When MgB₂ZrO₆ (space group #148) (-2.25% biaxial strain in the (0001) plane) is calculated with DFT (PBEsol), the computed band gap is 4.32 eV.